DFT results

| Formula | System | Theory | Remark | Result |
|---|---|---|---|---|
| H-terminated Ge(001)-(2×1) | neutral Te atom on Ge's site, 1.28 nm² cell | RPBE//r2SCAN+rVV10 | r2SCAN+rVV10 missed its lab check; includes a rearrangement of the surface; other bonds change too | energy change on moving the atom from the ninth layer to the top layer -0.92 eV |
| clean Si(001)-(2×1) surface, εxx = εyy = −3.0% | neutral Al atom on Si's site, 2.22 nm² cell | rev-vdW-DF2//r2SCAN+rVV10 | r2SCAN+rVV10 missed its lab check; may include the trapping of the dopant's carrier | energy change on moving the atom from the ninth layer to the top layer -0.89 eV; segregation energy from layer 9 to layer 3 (between dimer rows), negative if favorable -0.35 eV; segregation energy from the ninth to the fourth atomic layer (between the dimer rows), negative if favourable -0.21 eV; segregation energy from the ninth to the sixth atomic layer, negative if favourable -0.04 eV |
| H-terminated Si(001)-(2×1) under +1.5% biaxial strain | neutral Sb atom on Si's site, 2.44 nm² cell | r2SCAN+rVV10 | this method missed its lab check; a state is metallic, and so sensitive to the k-mesh | segregation energy from the ninth atomic layer to the top atomic layer (negative if favourable) 0.28 eV; segregation energy L9 → L2, negative if segregation is favoured -0.11 eV; E_seg from layer 9 to layer 3 between dimer rows, negative if favourable -0.13 eV; ΔE_seg, 9th-to-3rd-layer under-row site, negative = favorable 0.06 eV; segregation energy from the ninth atomic layer to the fourth atomic layer (between the dimer rows), negative if favorable -0.11 eV; surface segregation energy from the 9th to the 4th atomic layer (below a dimer row), negative if favored 0.10 eV |
| H-terminated Si(001)-(2×1) under +1.5% in-plane strain | neutral S atom on Si's site, 2.44 nm² cell | RPBE//r2SCAN+rVV10 | r2SCAN+rVV10 missed its lab check; includes a rearrangement of the surface; may include the trapping of the dopant's carrier | energy change on moving the atom from the ninth layer to the top layer -0.45 eV; ΔE_seg (L9 → L2), <0 favourable -0.20 eV; segregation energy from layer 9 to layer 3 (between dimer rows), negative if favorable 0.10 eV; E(layer 3, under a dimer row) − E(layer 9) -0.30 eV |